First-principles data

| compound | theory | remark | relative stability of substitutional Li (energy above the lowest-energy Li state there) [eV] | excess energy of the Li_Rh–V_Rh defect complex over the most favorable Li state there [eV] | E(Li interstitial or interstitialcy) − E(most stable Li state there) [eV] |
|---|---|---|---|---|---|
| lithium diffusing through bulk rhodium | DFT (PBEsol) | the same calculation in r2SCAN missed its lab check | 0.00 | 2.03 | 3.23 |